Computed values

## Cl/Ir(100) with 0.9 Cl atoms nm⁻² adsorbed on the originally clean surface, reaction Cl(g) → Cl(surface), lateral cell area of 1.18 nm²
RPBE//r²SCAN+rVV10 results
remark: r2SCAN+rVV10 missed its lab check
mean reaction energy (from zero up to this coverage): -2.91 eV

## clean hexagonal La2O3(0001) after uptake of 3.3 HF/nm², reaction HF(g) → HF(surface, split or whole), lateral cell area of 1.20 nm²
r²SCAN+rVV10 results
remark: not checked against measurements; a rebuilt layer, which a real surface needn't reach
mean reaction energy (from zero up to this coverage): -2.32 eV
mean reaction energy (from 1.7 per nm² up to this coverage): -2.74 eV

## initially bare α-Al2O3(0001), after adsorbing 7.3 HBr per nm², reaction HBr(g) → HBr(surface, split or whole), 1.37 nm² cell
rev-vdW-DF2//r²SCAN+rVV10 results
remark: not checked against measurements; a rebuilt layer, which a real surface needn't reach
mean reaction energy (from 5.1 per nm² up to this coverage): -0.28 eV

## Si(100)-(2×1):Br (one Br on each dimer atom) with 6.8 Br per nm² replaced by F, reaction Br(surface) + HF(g) → F(surface) + HBr(g), lateral cell area of 1.18 nm²
(RPA+rSE)@PBEsol//r²SCAN+rVV10 results
remark: r2SCAN+rVV10 missed its lab check on metals
mean reaction energy (from zero up to this coverage): -0.19 eV

## initially bare 4H-SiC(11-20), after adsorbing 22.4 H per nm², reaction H(g) → H(surface), 1.07 nm² cell
rev-vdW-DF2//r²SCAN+rVV10 results
remark: r2SCAN+rVV10 missed its lab check on metals; a rebuilt layer, which a real surface needn't reach
mean reaction energy (from zero up to this coverage): -3.19 eV

## diamond(100)-(2×1), with one H on each dimer atom, after replacing 15.8 H per nm² by Br, reaction H(surface) + 1/2 Br2(g) → Br(surface) + 1/2 H2(g), lateral cell area of 1.01 nm²
RPBE//r²SCAN+rVV10 results
remark: r2SCAN+rVV10 missed its lab check on metals; a rebuilt layer, which a real surface needn't reach
mean reaction energy (from zero up to this coverage): 1.91 eV

## Ge(111), H-capped at every top Ge atom, with Br in place of 0.8 H per nm², reaction H(surface) + 1/2 Br2(g) → Br(surface) + 1/2 H2(g), lateral cell area of 1.25 nm²
r²SCAN+rVV10 results
remark: this method missed its lab check on metals
mean reaction energy (from zero up to this coverage): -1.46 eV

## H/Ru(10-10) with 8.7 H atoms nm⁻² adsorbed on the originally clean surface, reaction 1/2 H2(g) → H(surface), lateral cell area of 0.92 nm²
rev-vdW-DF2//r²SCAN+rVV10 results
remark: r2SCAN+rVV10 missed its lab check; its electronic state is in doubt; r2SCAN+rVV10's magnetism here may be an artefact
mean reaction energy (from zero up to this coverage): -0.58 eV
mean reaction energy (from 6.5 per nm² up to this coverage): -0.60 eV